Computed values

Crystal, Symmetry, System, Functional, Remark, Result, experiment
InCoF₆, "R3̄, rhombohedral", "zinc at the indium position, 1/4 substitution", hybrid DFT (HSE06), -, density of states within about 0.4 eV of the Fermi level 0.018 states/eV per atom; net spin moment of the cell 17 μB; largest spin moment on one atom 3.625 μB, -
MAX-phase V₂GaC, -, "arsenic at the gallium position, 1/8 substitution", SCAN+rVV10, -, density of states within about 0.4 eV of the Fermi level 0.586 states/eV per atom, -
Rb₂TaF₂Br₄, "C2/m, monoclinic", -, r2SCAN+D3(BJ)-ATM, -, density of states within about 0.2 eV of the Fermi level 0.487 states/eV per atom, -
NbMnPd₁₄, "P4/mmm, tetragonal", "indium at the palladium position (site 1 of 5), 1/28 substitution", DFT (r2SCAN), -, density of states within about 0.4 eV of the Fermi level 0.856 states/eV per atom; spin polarisation near the Fermi level -5.57 %; net spin moment of the cell 9.523 μB; largest spin moment on one atom 4.112 μB, -
Ta₃Mo(100) surface, "Pmma, orthorhombic", film 11.5 angstroms in thickness, DFT (r2SCAN), -, mean distance to the nearest neighbour 2.752 Å; distance between the film's outermost nuclei 9.225 Å; shortest distance between two atoms 2.715 Å, -
Mg3CdZn2Te3S3, Pm, -, MACE-MPA-0 (machine-learned potential), -, energy of mixing from Mg3CdZn2S6 and Mg3CdZn2Te6 in the R3m structure 39.18 meV/atom, -
K₂TlGaF₆, "R3̄, rhombohedral", "sulfur at the fluorine position, 1/18 substitution", hybrid DFT (HSE06), -, calculated widest gap near the Fermi level 3.230 eV; calculated gap between filled and empty levels 1.533 eV; net spin moment of the cell 1 μB; largest spin moment on one atom 0.535 μB, -
IrGaAl4, I41/amd, "(010) surface, 4.2 Å film", hybrid DFT (HSE06), doubtful: it includes the strain energy of another functional's geometry, surface energy 1.36 J/m2, -
Ga₇As₅Sb₂, "Cm, monoclinic", "neutral antimony vacancy defect (site 2 of 2), supercell size: 42 atoms", DFT (r2SCAN), -, mean outward shift of the defect site's first shell of neighbours -0.321 Å; largest shift of a host atom 0.849 Å, -
MoRh₃Zn₂(101) surface, "P4/mmm, tetragonal", film 5.4 angstroms in thickness, DFT-PBEsol, -, surface energy 2.34 J/m2, -
MgRh₂, -, "(101̄0)-cut slab, approximately 13 Å thick, with In on the outermost Mg sites", hybrid DFT (HSE06), -, calculated band gap 0.00 eV, -
Na₂CaSnBr₆, "R3, rhombohedral", "lithium at the sodium position (site 2 of 2), 1/6 substitution", DFT-PBEsol, -, substitution energy 0.09 eV, -
NiCu₃Al₃(112̄0) surface, "R3m, rhombohedral", film 4.0 angstroms in thickness, DFT-PBEsol, -, work function 4.53 eV, -
Pd₅Se(100) surface, "C2/m, monoclinic", film 3.8 angstroms in thickness, DFT (LDA), doubtful: it includes the strain energy of another functional's geometry, surface energy 1.96 J/m2, -
lanthanum stannate, "Fd3̄m, cubic", "sodium at the tin position, 1/8 substitution", r2SCAN+D3(BJ)-ATM, -, calculated widest gap near the Fermi level 3.083 eV; calculated gap between filled and empty levels 0.000 eV, "undoped La2Sn2O7 (cubic, Fd-3m): optical gap 3.93 eV (hydrothermal powder, 13 nm crystallites, from absorption edge, UV-vis diffuse reflectance)"
Rb₂ReBr₆(111) surface, "Fm3̄m, cubic", film 12.1 angstroms in thickness, DFT (LDA), not the ground state, largest spin moment on one atom 2.094 μB, -